Compound	Case	Method	Remark	Result
(N$_{2}$)_i in a-InGaO (In:Ga = 1:2)	vs. gas-phase N$_{2}$, Fermi level set to the CB edge, site by a void, relaxed structure for q = 0: N$_{2}$ molecule, zero metal coordination on each N	DD-PBE0	a learned potential made the glass; not checked against measurements; without dispersion; one site in one model	formation energy (charge 0) 1.56 eV
β-Si3N4(0001) with 6.0 NH2 and 6.0 NH per nm²	band of the antisymmetric Si-N stretch of NH bonded to two Si (one mode per cell) at the reacting site after the step N-H* + SiMe2(NMe2)2 → N-SiMe2(NMe2)* + HNMe2, 1.5 nm² cell	GGA-PBEsol	such values missed their lab check in r2SCAN+rVV10; the product may have lower forms	harmonic wavenumber 960 cm-1